Simulation summary

Au4ClI3 (space group Cm, monoclinic), at 0.5 GPa / DFT-PBEsol / calculated density 8.068 g/cc / average distance from each atom to its closest neighbor 2.503 Å / mean distance between the gold site and the 4 closest atoms 2.810 Å
CaCoNiSb2 (space group I-4m2) / DFT-PBEsol / calculated density 6.781 g/cc / average distance from each atom to its closest neighbor 2.644 Å / unit cell dimension a 4.280 Å / c-axis lattice parameter 10.73 Å / mean distance between the antimony site and the 4 closest atoms 2.465 Å